DFT results

Al2O3 on the In-terminated InP(001) surface, Al atom (bonded to 4 O at 1.75 to 1.82 Å; 6.2 Å into the amorphous Al2O3 from the interface) in a stack by HSE06 ΔSCF (remark: atoms' shifts narrowly missed their lab check; one small model of the interface; the frozen core made Al's shifts 12% off in test molecules) => core-level Al 2p binding-energy shift (relative to the mean line inside the amorphous Al2O3) 0.18 eV
amorphous HfO2 with 6.7 OH groups/nm², C atom (in C5HF6O2; bonded to H and 2 C) of reacted hexafluoroacetylacetone (enol) (split into C5HF6O2 (on Hf) and H (on O)), coverage 0.84 per nm² by r2SCAN ΔSCF on r2SCAN+rVV10 geometries (remark: its lab check passed, but had no case like this; one small patch, and a learned potential made the glass; other products may be lower) => core-level C 1s binding energy (from the vacuum level of the adsorbate-free surface, calibrated to one measured line) 289.36 eV
Ge (germanium), hydrogen–vacancy defect pair (H_i–V_Ge), net spin 0 μB at charge -1 and 1 μB at charge -2 by HSE (remark: the spin is unsure; such barriers missed their lab check, and real ones can be far lower) => Marcus capture barrier (electron capture at charge -1) 0.43 eV
monoclinic arsenic triselenide, carbon-on-selenium substitution, on the 4e site with 2 As neighbours at a mean 2.41 Å by HSE (remark: a lower state may be missing) => transition level above valence band (0/-2) 1.69 eV, transition level below conduction band (0/-2) 0.37 eV
step in which adsorbed Al(CH3)3 and adsorbed RhF6 react to give adsorbed Al(CH3)3F and adsorbed RhF5 on Al/Rh-terminated RhAl(110) by RPBE//rev-vdW-DF2 (remark: a lower minimum lies just before the saddle; further bonds break past the saddle; the top lies below the separated reactants or products) => activation barrier from the separately adsorbed reactants -0.72 eV
the reaction Ru(dmbd)(CO)3* → Ru(CO)3* + dmbd* on Ru(0001) precovered with 3.8 NH per nm², 1.59 nm² cell, dmbd: 2,3-dimethylbutadiene by harmonic transition-state theory on optB88-vdW//rev-vdW-DF2 (remark: the same calculation in rev-vdW-DF2 missed its lab check on clean surfaces' barriers; a lower path may have been missed; only an estimate, as no saddle converged; may be too fast, as any rise to the separated fragments isn't counted) => log10 of the forward rate constant in s⁻¹ (200 °C) -5.0, log10 of the forward rate constant in s⁻¹ (300 °C) -1.8, log10 of the forward rate constant in s⁻¹ (400 °C) 0.5, log10 of the reaction probability per collision from the gas (300 °C, if the layer doesn't block it) 0.0
hexagonal La2O3 (P-3m1), vacancy of O next to a vacancy of O, charge -3, spin 3/2, on the O site with 4 La at a mean 2.39 Å and the O site with 4 La at a mean 2.39 Å, about C2h symmetry, nucleus: La with 6 O at 2.37 to 2.84 Å, 3.72 Å from the atom with the most spin, mean of 4 alike by HSE (remark: the ground state is unsure) => net spin on the atom (in its Voronoi cell) 0.159 electrons, net s spin on the atom (in its PAW sphere) 0.002 electrons, net p spin on the atom (in its PAW sphere) 0.007 electrons, net d spin on the atom (in its PAW sphere) 0.046 electrons, net f spin on the atom (in its PAW sphere) 0.011 electrons
hydroxylated wurtzite ZnO(0001), with 5.6 bridging OH per nm², reaction O-H* + MoO2Cl2 → O-MoO2Cl* + HCl (first ligand exchange), 1.08 nm² cell by r2SCAN+rVV10 (remark: the polar slab has an unscreened field) => zero-point correction to the transition-state energy (relative to the separated reactants) -0.05 eV, zero-point correction to the reaction energy (from the separated reactants to the separated products) -0.08 eV
β-Ga2O3:H (C2/m, [H] = 6.3×10²⁰ cm⁻³, on 1.11% of O sites), periodic array of neutral dopants, site beside 3 Ga (1 of them tetrahedral), at the undoped r2SCAN lattice, site symmetry m, no spin-orbit coupling by LAK on r2SCAN geometries (remark: not checked against measurements; another form is close in energy, and other methods may prefer it) => band velocity relative to the undoped band's (corrected for the array's band folding, at the Fermi surface) 0.95, spectral weight kept by the unfolded band (at the Fermi surface) 94 %, share of the band on H (at the Fermi surface) 0.3 %, share of the band on the replaced atom before doping (at the Fermi surface) 0.5 %
pristine W(110) surface, reaction H2O → OH* + H* (dissociative adsorption), 1.13 nm² cell by transition-state theory on RPBE//r2SCAN+rVV10 (remark: r2SCAN+rVV10 missed its lab check on barriers) => log10 of the rate constant of crossing the barrier in s⁻¹ (from the adsorbed state, 100 °C) 6.3, log10 of the rate constant of crossing the barrier in s⁻¹ (from the adsorbed state, 200 °C) 7.5, log10 of the rate constant of crossing the barrier in s⁻¹ (from the adsorbed state, 300 °C) 8.4, log10 of the rate constant of crossing the barrier in s⁻¹ (from the adsorbed state, 400 °C) 8.9
CH2CHOH adsorbed on Rh(111) by detailed balance with unit sticking on rev-vdW-DF2 (remark: this method missed its lab check on binding energies) => log10 of the desorption rate constant in s⁻¹ (200 °C) 4.0, log10 of the desorption rate constant in s⁻¹ (300 °C) 6.4, log10 of the desorption rate constant in s⁻¹ (400 °C) 8.0
cubic RuAl (ruthenium aluminide) (Pm-3m), (5 5 -1) free surface, unreconstructed, vicinal to (110), second lowest-energy edge termination in PBEsol at midway chemical potentials, whose least coordinated atom is Ru with 7 neighbours, with 0.5 fewer Al atoms per period than the crystal and its terraces would have by RPBE on rescaled PBEsol geometries (remark: not checked against measurements) => surface energy (chemical potentials midway between the pure elements' limits) 2.39 J/m2
the reaction CHNH2* → NH2* + CH* on Si-terminated C54-TiSi2(111) by rev-vdW-DF2 => C-N distance in the transition state (breaking bond) 2.03 Å, magnitude of the transition state's imaginary frequency (rigid slab) 437 cm-1, net Bader charge on the adsorbate in the transition state -1.49 e, zero-point correction to the forward barrier -0.10 eV
amorphous indium zinc oxide with an atomic In:Zn ratio of 1:3, O atom (neighbours Zn at 1.95 Å (which has 4 O), Zn at 2.01 Å (4 O), Zn at 2.01 Å (3 O), In at 2.08 Å (5 O); 2.77 Å from the defect) at an O vacancy (charge 0; the missing O was bonded to 1 In and 3 Zn; nearest metals Zn at 1.6 Å, Zn at 1.8 Å, In at 1.9 Å, Zn at 3.1 Å and Zn at 3.2 Å) by r2SCAN ΔSCF (remark: not checked against measurements; a learned potential made the glass; it may ionize in a larger cell) => core-level O 1s binding-energy shift (relative to its element's mean in the defect-free film) 0.04 eV
Si dangling bond (backed by two N and one O) with added H near the interface of Si2N2O on Si(001), 3.5 Å into the amorphous Si2N2O from interface 1 by r²SCAN (remark: one site in one model; a lower structure may be missing; not checked against measurements) => passivation reaction energy (negative if exothermic) exchanging atoms with H2 molecules (Fermi level at mid-gap of Si) -1.75 eV
the gas-phase dissociative ionization e⁻ + CH3CF2 → CF2⁺ + CH3 + 2 e⁻, parent molecule: 1,1-difluoroethyl radical by CCSD(T)//ωB97X-D3(BJ) (remark: not checked against measurements) => thermochemical threshold energy at 0 K 13.88 eV
rock salt AlN with Ca on 12.5% of the cation sites and Zr on 12.5% of the cation sites, stress-free, one quasi-random Al36Ca6Zr6N48 cell by r²SCAN (remark: the same calculation in r2SCAN+rVV10 missed its lab check) => energy relative to the wurtzite phase 296.5 meV per formula unit
gas-phase silylation Ir(CH2CHCHCH2)Cp + SiH4 → Ir(CH2CHCHCH2)(SiH3) + CpH by PW6B95-D3(BJ)//ωB97X-D3(BJ) (remark: not checked against measurements) => transition-state enthalpy at 298 K (relative to the separated reactants, singlet path, step 1 of 2) 107.2 kJ/mol
gaseous GeH2(iBu)⁺, singlet, cation of: dihydrido(isobutyl)germanium by ωB97X-D3(BJ) => zero-point energy 3.758 eV
rhombohedral lead zirconate (R3c) by HSE06 on r2SCAN+rVV10 geometries => calculated band gap 4.09 eV
Si(100)-(2×1), with one H on each dimer atom, reaction Si-H* + Si3H8 → Si-SiH(SiH3)2* + H2, 1.18 nm² cell by r2SCAN+rVV10 (remark: not checked against measurements) => reaction energy (from the separated reactants to the adsorbed products) -0.53 eV, reaction energy (from the separated reactants to the separated products) -0.47 eV, desorption energy of the gaseous product 0.06 eV
hexagonal LaPdSb (P63/mmc), r2SCAN structure by r2SCAN with spin–orbit coupling (remark: without dispersion, so weakly bound layers or chains may lie too far apart) => ballistic conductance per area (across the (0001) plane) 0.0292 ×10¹⁵ S/m², ballistic conductance per area (across the (10-10) plane) 0.0584 ×10¹⁵ S/m², ballistic conductance per area (across the (11-20) plane) 0.0584 ×10¹⁵ S/m², ballistic conductance per area (across the (10-11) plane) 0.0543 ×10¹⁵ S/m²
α-quartz SiO2 (P3221), interstitial O next to interstitial O, charge -1, spin 1/2, about C1 symmetry, nucleus: Si with 4 O at 1.59 to 1.63 Å, 3.21 Å from the atom with the most spin by DD-PBE0 on HSE06 geometries (remark: the isotropic part lacks core polarization) => isotropic ²⁹Si hyperfine coupling a -0.06 MHz, axial ²⁹Si hyperfine coupling b (A∥ = a + 2b) -0.54 MHz
the gas-phase reaction RuF5 → RuF4 + F by ωB97M-V//PBE0-D3(BJ) (remark: not checked against measurements) => reaction enthalpy at 298 K 243.8 kJ/mol